First-principles data

pristine Ni(111), surface Ni atom (bonded to 9 Ni, and to C of the adsorbate; 0.1 Å above the adsorbate-free surface's top heavy atom; one of 4 alike) beside the adsorbed product of the step CoCp(CO)2 → Co(C5H5)(CO)* + CO*, surface concentration Γ = 1.20 nm⁻² | r²SCAN+rVV10 (remark: the product may have lower forms) | shortest Ni–Ni bond length 2.43 Å | longest Ni-Ni bond distance 2.51 Å | interatomic distance of the Ni-C bond (substrate to adsorbate) 1.94 Å